Simulation summary

Q: What does PBEsol give for the (110) surface of La3Zn2Al [P4/mmm] (7.8 Å film)?
A: The surface energy γ is 0.9 J m-2.

Q: What does PBEsol give for MgAgCu2(100) [I4/mmm, No. 139] (d_slab = 7.7 Å)?
A: The surface energy γ is 1.2 J m-2.

Task: estimate the PBEsol result for ilmenite-type ZnSnO3(10-11) [R-3, No. 148] (d_slab = 13.1 Å).
Answer: surface energy γ 1.7 J m-2

Task: estimate the r2SCAN+SOC result for Hf2Zr2C3(001) [P-1, No. 2] (d_slab = 5.6 Å) (remark: doubtful: it includes the strain energy of another functional's geometry).
Answer: surface energy γ 2.2 J m-2

Q: What does MS1 give for ordered In0.2Ga0.2Al0.6As(010) [Cm, No. 8] (d_slab = 8.1 Å) (remark: doubtful: it includes the strain energy of another functional's geometry)?
A: The surface energy γ is 0.7 J m-2.

Q: What does HSE06 give for BaIrRhP2(100) [I-4m2, No. 119] (d_slab = 3.9 Å) (remark: doubtful: it includes the strain energy of another functional's geometry)?
A: The surface energy γ is 1.1 J m-2.

Q: What does LDA give for the (100) surface of CuBiS2 [Fdd2] (7.6 Å film) (remark: doubtful: it includes the strain energy of another functional's geometry)?
A: The surface energy γ is 0.3 J m-2.

Task: estimate the r2SCAN result for Au4Ag3In2(100) [C2/m, No. 12] (d_slab = 8.8 Å).
Answer: surface energy γ 0.9 J m-2

Q: What does PET-OMAD-S (machine-learned potential) give for Cs2K2HgSb2(11-20) [R-3m, No. 166] (d_slab = 15.2 Å)?
A: The surface energy γ is 0.2 J m-2.

Task: estimate the r2SCAN+D3(BJ)-ATM result for the (10-10) surface of Ir2B3 [P63/mmc] (10.7 Å film).
Answer: surface energy γ 2.0 J m-2

Task: estimate the N12 result for Au4Al(001) [P2_13, No. 198] (d_slab = 10.4 Å) (remark: doubtful: it includes the strain energy of another functional's geometry).
Answer: surface energy γ 1.2 J m-2

Q: What does r2SCAN give for NbMnAs(10-10) [P-62m, No. 189] (d_slab = 16.7 Å) (remark: not the ground state; doubtful)?
A: The surface energy γ is 1.4 J m-2.